First-principles data

Task: estimate the DFT (PBEsol) result for KRbI2O6 (space group No. 6).
Answer: ΔH_f -1.06 eV per atom

Task: estimate the hybrid DFT (HSE06) result for Zr3IrAu2Zn3 (space group No. 189).
Answer: ΔH_f -0.54 eV per atom

As measured, V2O4 (P21/c) has a formation enthalpy of -342 kcal/mol (298 K).
Q: What does HSE06+D3(BJ) give for vanadium dioxide (space group No. 186)?
A: The ΔH_f is -2.30 eV per atom.

Task: estimate the DFT (r2SCAN) result for La2CuC (space group Immm).
Answer: ΔH_f -0.14 eV per atom

Q: What does SevenNet-0 (machine-learned potential) give for ScPtNiCu (space group Pmmm)?
A: The ΔH_f is -0.62 eV per atom.

Task: estimate the DFT (LDA) result for Cd2ScGe (space group No. 123).
Answer: ΔH_f -0.38 eV per atom

Task: estimate the r²SCAN+D3(BJ)-ATM result for BaScAgSe3 (space group No. 63).
Answer: ΔH_f -1.68 eV per atom

Task: estimate the hybrid DFT (HSE06) result for RhZn2Ga (space group P63/mmc).
Answer: ΔH_f -0.46 eV per atom

Task: estimate the hybrid DFT (HSE06) result for W2CrS4Se2 (space group P3m1) (remark: doubtful: it includes the strain energy of another functional's geometry).
Answer: ΔH_f -0.63 eV per atom

Q: What does MACE-MPA-0+D3(BJ) (machine-learned potential) give for CaMg2S3 (space group No. 164)?
A: The ΔH_f is -1.83 eV per atom.

Task: estimate the PET-OMAD-S (machine-learned potential) result for TaV2W2Mo (space group No. 38).
Answer: ΔH_f -0.07 eV per atom

Task: estimate the DFT (LDA) result for zinc metagermanate (space group No. 51) (remark: doubtful: it includes the strain energy of another functional's geometry).
Answer: ΔH_f -1.83 eV per atom